Task: estimate the DFT-r2SCAN result for the (102) surface of LiNpSb2 (space group P4/nmm).
Answer: work function 3.84 eV

Q: What does DFT-r2SCAN give for the (10-13) surface plane of trigonal Ti6Ge2C (space group #164)?
A: The work function is 3.58 eV.